ScAuZn3 in Imm2 was studied in DFT (r2SCAN), where its cell volume per atom equals 16.5 A^3/atom.

Within DFT (r2SCAN), V8Zn2C3N3 in P-3m1 is found to have a cell volume per atom of 10.4 A^3/atom.

Pt9AuSn2 in P4/mmm was studied in DFT (r2SCAN), where its cell volume per atom equals 16.1 A^3/atom.

ScAgIn in P63/mmc was studied in DFT (r2SCAN), where its cell volume per atom equals 20.7 A^3/atom.

Ti3Ru4Al in R-3m was studied in DFT (r2SCAN), where its cell volume per atom equals 14.1 A^3/atom.

L21 Fe2VAl was studied in DFT (r2SCAN), where its cell volume per atom equals 11.3 A^3/atom.

CaNbF7 in P21/m was studied in DFT (r2SCAN), where its cell volume per atom equals 12.1 A^3/atom.

CaLaPdSi2 in C2/m was studied in DFT (r2SCAN), where its cell volume per atom equals 23.0 A^3/atom.